We ran r²SCAN on K_Ta substitutional defect in amorphous Ta39Al14N47 (mean over sites) (remark: a learned potential made the glass) and found that its Bader charge on the K atom is 0.64 e, its atomic volume of K from Bader analysis is 14.1 Å^3, its K magmom is 0 μB and its NN distance around K is 2.39 angstrom.